Calculated properties

With r²SCAN+rVV10, we obtain for a full inhibitor layer of benzaldehyde (bound by benzaldehyde → C7H5O* + ½ H2) on bare Mo(110) (1.54 nm² cell, 2.0 molecules per nm²) a mean d_O-Mo at the adsorbate-surface interface of 2.14 angstrom, a mean d_C-Mo at the adsorbate-surface interface of 2.42 angstrom, a Bader charge of the largest adsorbed moiety of a molecule, averaged over the molecules of -1.98 e and a difference in cell dipole moment, inhibited minus uninhibited surface (positive if its positive end points outward) of 0.79 e Å.